Crystal & System & Theory & Remark & Ionic dipole moment per unit volume from formal charges [μC/cm²] \\
\hline
rutile TiO$_{2}$ with 2 Ga_Ti and 1 V_O per 8-f.u. cell & most stable structure found, P1 symmetry, (110) film epitaxially constrained to SnO$_{2}$, axes referred to ideal rutile with a ≤ b & PBEsol & not checked against measurements; for one orientation of the dopants; the cell is polar, so this may be a frozen ferroelectric's response; undoped rutile TiO2 comes out much too soft; includes local shifts around the defects & 27.8 \\
perovskite-phase CaTiO$_{3}$ with Ga occupying 1 of the Ti sites and F occupying 1 of the O sites in 8 formula units & lowest-energy configuration found, zero stress, space group P1, pseudocubic axes with a ≤ b ≤ c & LDA & not checked against measurements; functionals disagree on how polar it is; the cell is polar, so this may be a frozen ferroelectric's response; includes local shifts around the defects & 3.0 \\
perovskite SrTiO$_{3}$:Ba (4 Ba_Sr per 8 f.u.) & one quasi-random cell, (001) film at -1% biaxial strain, space group P42mc, pseudocubic axes a ≤ b & PBEsol & not checked against measurements; for one orientation of the dopants; the cell is polar, so this may be a frozen ferroelectric's response; omits the quantum motion that keeps real SrTiO3 non-polar; includes local shifts around the defects & 20.6 \\
perovskite BaTiO$_{3}$:Hf (1 Hf_Ti per 8 f.u.) & unstressed R3m structure, pseudo-cubic axes ordered a ≤ b ≤ c & r2SCAN+rVV10 & not checked against measurements; the cell is polar, so this may be a frozen ferroelectric's response; includes local shifts around the defects & 20.7 \\
(111) SrTiO$_{3}$/CaZrO$_{3}$ perovskite SL & 1 and 1 cation planes in turn, stress-free, space group Pc, pseudocubic axes a ≤ b ≤ c & PBEsol & not checked against measurements; the cell is polar, so this may be a frozen ferroelectric's response; omits the quantum motion that keeps real SrTiO3 non-polar & 3.2 \\
perovskite SrTiO3 with 1 Ga for Ti and 1 interstitial H in 8 formula units & lowest arrangement found, stress-free, space group Pm, pseudocubic axes a ≤ b ≤ c & LDA & not checked against measurements; functionals disagree on whether it's polar; the cell is polar, so this may be a frozen ferroelectric's response; omits the quantum motion that keeps real SrTiO3 non-polar; includes local shifts around the defects & 7.5 \\
TiO$_{2}$ (anatase, 8 f.u.) with Gd on 1 of the Ti sites and F on 1 of the O sites & energetically most favorable arrangement found, no external stress, Cm space group, axes of the anatase parent cell with a ≤ b & LDA & not checked against measurements; the cell is polar, so this may be a frozen ferroelectric's response; includes local shifts around the defects & 6.2 \\
anatase-phase TiO$_{2}$ in which tellurium replaces 1 of the titanium atoms in 16 formula units & space group P-4m2, zero stress, ideal anatase axes with a ≤ b & LDA & not checked against measurements; functionals give different space groups; includes local shifts around the defects & 0.0 \\
rutile TiO$_{2}$ with 1 Mg_Ti and 1 V_O per 8-f.u. cell & pseudomorphic (110) film on IrO$_{2}$, lowest-energy arrangement identified, monoclinic Cm, parent rutile axes, a ≤ b & PBEsol & not checked against measurements; functionals disagree on whether it's polar; for one orientation of the dopants; the cell is polar, so this may be a frozen ferroelectric's response; its symmetry isn't settled; undoped rutile TiO2 comes out much too soft; includes local shifts around the defects & 33.7 \\
perovskite BaTiO$_{3}$:Si (1 Si_Ti per 8 f.u.) & stress-free, space group Cm, pseudocubic axes a ≤ b ≤ c & r2SCAN+rVV10 & not checked against measurements; functionals give different space groups; the cell is polar, so this may be a frozen ferroelectric's response; includes local shifts around the defects & 27.4 \\
rutile TiO$_{2}$ with 2 Al_Ti and 1 V_O per 16-f.u. cell & lowest-energy arrangement considered, (101) film with in-plane lattice parameters fixed to those of SnO$_{2}$, SG P1, axes as in ideal rutile & PBEsol & not checked against measurements; the rutile cell can't hold a distortion that may lower it; for one orientation of the dopants; the cell is polar, so this may be a frozen ferroelectric's response; undoped rutile TiO2 comes out much too soft; includes local shifts around the defects & 16.3 \\
perovskite-structured SrTiO$_{3}$ & (110) film clamped to the lattice of BaSnO3, space group Cc, pseudocubic axes a ≤ b & LDA & not checked against measurements; the cell is polar, so this may be a frozen ferroelectric's response; omits the quantum motion that keeps real SrTiO3 non-polar & 39.8 \\
Sc-doped rutile TiO$_{2}$ with 2 Sc replacing Ti and 2 interstitial Li per 8 formula units & lowest-energy configuration found, relaxed to zero stress, space group C2, parent rutile axes with a ≤ b & r2SCAN+rVV10 & not checked against measurements; the cell is polar, so this may be a frozen ferroelectric's response; undoped rutile TiO2 comes out much too soft; includes local shifts around the defects & 14.5 \\
Al-doped rutile TiO$_{2}$ with 1 Al replacing Ti and 1 interstitial H per 8 formula units & lowest-energy arrangement considered, (101) film with in-plane lattice parameters fixed to those of IrO$_{2}$, SG P1, axes as in ideal rutile & PBEsol & not checked against measurements; for one orientation of the dopants; the cell is polar, so this may be a frozen ferroelectric's response; undoped rutile TiO2 comes out much too soft; includes local shifts around the defects & 9.6 \\
perovskite SrTiO$_{3}$:Hf (1 Hf_Ti per 4 f.u.) & P1 film in (110) orientation, strained 0% along both in-plane directions, a ≤ b in the pseudocubic basis & r2SCAN+rVV10 & not checked against measurements; for one orientation of the dopants; the cell is polar, so this may be a frozen ferroelectric's response; omits the quantum motion that keeps real SrTiO3 non-polar; includes local shifts around the defects & 11.2 \\
rutile TiO$_{2}$ with 2 Y_Ti and 1 V_O per 8-f.u. cell & pseudomorphic (110) film on IrO$_{2}$, lowest-energy arrangement identified, monoclinic Cm, parent rutile axes, a ≤ b & r2SCAN+rVV10 & not checked against measurements; the rutile cell is partly reconstructed; functionals disagree on how polar it is; for one orientation of the dopants; the cell is polar, so this may be a frozen ferroelectric's response; undoped rutile TiO2 comes out much too soft; includes local shifts around the defects & 2.9 \\
rutile TiO$_{2}$ with 2 Sc_Ti and 1 V_O per 16-f.u. cell & lowest-energy configuration found, relaxed to zero stress, space group P1, parent rutile axes with a ≤ b & PBEsol & not checked against measurements; the rutile cell can't hold a distortion that may lower it; the cell is polar, so this may be a frozen ferroelectric's response; undoped rutile TiO2 comes out much too soft; includes local shifts around the defects & 9.7 \\
anatase TiO2 with 1 Ga for Ti and 1 P for Ti in 16 formula units & lowest arrangement found, stress-free, space group P1, the ideal anatase cell's axes a ≤ b & LDA & not checked against measurements; the cell is polar, so this may be a frozen ferroelectric's response; includes local shifts around the defects & 10.0 \\
rutile TiO$_{2}$ with 2 Al_Ti and 1 V_O per 16-f.u. cell & lowest-energy config. found, (110) film, ε$_{biaxial}$ = +1%, SG Cm, ideal rutile axes a ≤ b & r2SCAN+rVV10 & not checked against measurements; the rutile cell can't hold a distortion that may lower it; for one orientation of the dopants; the cell is polar, so this may be a frozen ferroelectric's response; undoped rutile TiO2 comes out much too soft; includes local shifts around the defects & 10.6 \\
Ca/F co-substituted rutile TiO$_{2}$ (1 Ti-site Ca and 2 O-site F per 16 f.u.) & lowest-energy configuration found, relaxed to zero stress, space group P1, parent rutile axes with a ≤ b & LDA & not checked against measurements; the rutile cell can't hold a distortion that may lower it; the cell is polar, so this may be a frozen ferroelectric's response; undoped rutile TiO2 comes out much too soft; includes local shifts around the defects & 3.3 \\
rutile TiO$_{2}$ with 1 Mg_Ti and 1 V_O per 8-f.u. cell & most stable structure found, P1 symmetry, (110) film epitaxially constrained to SnO$_{2}$, axes referred to ideal rutile with a ≤ b & r2SCAN+rVV10 & not checked against measurements; for one orientation of the dopants; the cell is polar, so this may be a frozen ferroelectric's response; undoped rutile TiO2 comes out much too soft; includes local shifts around the defects & 12.8 \\
anatase TiO$_{2}$ supercell of 16 formula units with 2 Ti replaced by Gd and 1 O vacancy & most stable of the configurations tested, unstressed, P1 space group, axes in the ideal anatase setting with a ≤ b & LDA & not checked against measurements; the anatase cell is probably only metastable; the cell is polar, so this may be a frozen ferroelectric's response; includes local shifts around the defects & 5.8 \\
perovskite BaZrO$_{3}$:Ca (6 Ca_Ba per 8 f.u.) & unstressed P42mc structure, one quasi-random configuration, a ≤ b ≤ c in pseudocubic notation & PBEsol & not checked against measurements; the perovskite cell's tilts and polarity may come from its cation order; the cell is polar, so this may be a frozen ferroelectric's response; includes local shifts around the defects & 16.2 \\
8-formula-unit anatase TiO$_{2}$ cell containing 1 substitutional Sc_Ti and 1 interstitial Li_i & most stable of the configurations tested, unstressed, P1 space group, axes in the ideal anatase setting with a ≤ b & PBEsol & not checked against measurements; functionals give different space groups; the cell is polar, so this may be a frozen ferroelectric's response; includes local shifts around the defects & 3.6 \\
perovskite BaTiO$_{3}$ supercell of 8 formula units with 2 Ti replaced by Ta and 1 Ba removed & most stable configuration found, fully relaxed, monoclinic Cm, pseudocubic a ≤ b ≤ c & LDA & not checked against measurements; the cell is polar, so this may be a frozen ferroelectric's response; includes local shifts around the defects & 13.7 \\
rutile TiO$_{2}$ supercell (16 formula units) with 1 Sc and 1 Ta substituting for Ti atoms & lowest arrangement found, stress-free, space group Fmm2, the ideal rutile cell's axes a ≤ b & r2SCAN+rVV10 & not checked against measurements; functionals disagree on how polar it is; the cell is polar, so this may be a frozen ferroelectric's response; its symmetry isn't settled; undoped rutile TiO2 comes out much too soft; includes local shifts around the defects & 2.9 \\
perovskite SrTiO3 with 1 Zr for Ti in 4 formula units & (001) film at -1% biaxial strain, space group P1, pseudocubic axes a ≤ b & PBEsol & not checked against measurements; for one orientation of the dopants; the cell is polar, so this may be a frozen ferroelectric's response; its symmetry isn't settled; omits the quantum motion that keeps real SrTiO3 non-polar; includes local shifts around the defects & 12.1 \\
rutile TiO2 with 1 Si for Ti in 8 formula units & (110) film clamped to the lattice of MoO2, space group Cm, the ideal rutile cell's axes a ≤ b & LDA & not checked against measurements; for one orientation of the dopants; the cell is polar, so this may be a frozen ferroelectric's response; undoped rutile TiO2 comes out much too soft; includes local shifts around the defects & 2.3 \\
perovskite SrTiO$_{3}$:Zn,Ta (1 Zn_Ti + 2 Ta_Ti per 4 f.u.) & lowest-energy configuration found, zero stress, space group P1, pseudocubic axes with a ≤ b ≤ c & r2SCAN+rVV10 & not checked against measurements; functionals disagree on whether it's polar; the cell is polar, so this may be a frozen ferroelectric's response; omits the quantum motion that keeps real SrTiO3 non-polar; includes local shifts around the defects & 1.1 \\
perovskite-phase SrTiO$_{3}$ with La occupying 1 of the Sr sites and Sc occupying 1 of the Ti sites in 8 formula units & one quasi-random cell, stress-free, space group R3, pseudocubic axes a ≤ b ≤ c & LDA & not checked against measurements; the cell is polar, so this may be a frozen ferroelectric's response; its symmetry isn't settled; omits the quantum motion that keeps real SrTiO3 non-polar; includes local shifts around the defects & 11.4 \\
anatase TiO2 with 1 Ba for Ti and 1 O vacancy in 12 formula units & lowest arrangement found, stress-free, space group P1, the ideal anatase cell's axes a ≤ b & LDA & not checked against measurements; the anatase cell is partly reconstructed; the cell is polar, so this may be a frozen ferroelectric's response; includes local shifts around the defects & 15.7 \\
perovskite-structured SrTiO$_{3}$ & (110) film clamped to the lattice of SrVO3, space group Imm2, pseudocubic axes a ≤ b & r2SCAN+rVV10 & not checked against measurements; functionals disagree on whether it's polar; the cell is polar, so this may be a frozen ferroelectric's response; omits the quantum motion that keeps real SrTiO3 non-polar & 3.1 \\